r²SCAN predicts that the magnesium iron arsenide MgFe$_{5}$As$_{6}$ in P2$_{1}$/m has a net magnetic moment μ of 0.00 μ_B/atom.

HSE06 predicts that AlC$_{2}$N in R$\bar{3}$m has a theoretical band gap of 0.00 eV.

r²SCAN+rVV10 gives the molybdenum manganese antimonide MoMnSb$_{2}$ in P3m1 a ΔH$_{f}$ of -0.07 eV/atom.

r²SCAN predicts that AlNb2O6 in P42/mnm has a modulus of rigidity (G) of 124 GPa and a modulus of elasticity of 318 GPa.

r²SCAN+U gives CrHoO$_{6}$Te in P$\bar{3}$1c (remark: 4f moments left out) a maximum local magnetic moment of 2.42 Bohr magnetons, a magnetisation μ$_{0M}$ of 0.00 T and an energy change from FM to the most stable non-FM ordering of -6 meV per magnetic atom.

r²SCAN+rVV10 gives hafnium carbonate (Hf(CO$_{3}$)$_{2}$) in P2$_{1}$/c a ΔH$_{f}$ of -2.19 eV/atom.

a learned potential, on a structure that the potential relaxed and DFT didn't gives lanthanum orthoantimonate (LaSbO$_{4}$) in P2$_{1}$/c an equilibrium volume V$_{0}$ from ML force field relaxation only (no DFT relaxation) of 14.49 Å³/atom, an energy of formation ΔE$_{f}$ from a machine-learned interatomic potential at the geometry optimized with that potential rather than DFT of -2.546 eV/atom and a MLIP energy above competing phases (MLIP-relaxed structure, no DFT relaxation) of 134 meV atom⁻¹.

r²SCAN predicts that Fe$_{2}$Co$_{3}$In intermetallic in P$\bar{3}$m1 has an incompressibility of 175 GPa.

In experiments on InSe (phase not stated), the density is 5.55 g/cm³. r²SCAN+rVV10 predicts that indium monoselenide (InSe) in C2/m has a density of 5.52 g/cm3, a formation energy ΔE$_{cp}$ relative to the most competing phases of 27 meV atom⁻¹ and a cohesive energy of 3.30 eV/atom.

HSE06 gives the cesium cobalt oxide CsCoO$_{2}$ in P2$_{1}$2$_{1}$2$_{1}$ a net magnetic moment μ of 0.00 μ_B/atom.

r²SCAN predicts that HO$_{6}$Rh$_{3}$ in Pmn2$_{1}$ has a modulus of rigidity (G) of 108 GPa and a modulus of elasticity of 278 GPa.

HSE06 gives strontium iodide (SrI$_{2}$) in Pbca a theoretical min. direct gap of 4.94 eV.

r²SCAN+rVV10 gives CO$_{5}$Te in P$\bar{1}$ an atomic volume of 14.5 Å³/atom.

r²SCAN+rVV10 gives ordered ZnSe$_{0.5}$S$_{0.5}$ in Pca2$_{1}$ an atomic volume of 20.8 Å³/atom.

r²SCAN+rVV10 predicts that AlCrFeScTe$_{6}$ in P2$_{1}$/m has a theoretical min. direct gap of 0.50 eV.

HSE06 gives the zinc nickel oxide ZnNiO$_{2}$ in I4$_{1}$/amd a theoretical band gap of 3.43 eV.

r²SCAN predicts that ErRuO4 in P-1 has an incompressibility of 177 GPa.

r²SCAN+rVV10 gives CuGaGeP3 in P1 a density of 4.45 g/cm3, a formation energy ΔE$_{cp}$ relative to the most competing phases of 65 meV atom⁻¹ and a cohesive energy of 3.85 eV/atom.

r²SCAN predicts that the zinc chromium nitride Zn$_{3}$CrN$_{4}$ in P$\bar{4}$3m has an atomic volume of 11.2 Å³/atom.

r²SCAN+U predicts that Zn4TiO5 in Pm has a ΔH$_{f}$ of -1.97 eV/atom.

HSE06 gives metaboric acid (HBO$_{2}$) in P3$_{2}$ a theoretical band gap of 9.57 eV.

r²SCAN gives Sr2Pd2O5 in P21/m a density of 6.43 g/cm3 and a cohesive energy of 4.57 eV/atom.

r²SCAN predicts that the copper manganese sulfide CuMnS$_{4}$ in P2$_{1}$/c has a net magnetic moment μ of 0.69 μ_B/atom.

r²SCAN predicts that La$_{5}$Al$_{12}$ intermetallic in I$\bar{4}$m2 has a modulus of rigidity (G) of 45 GPa and a modulus of elasticity of 110 GPa.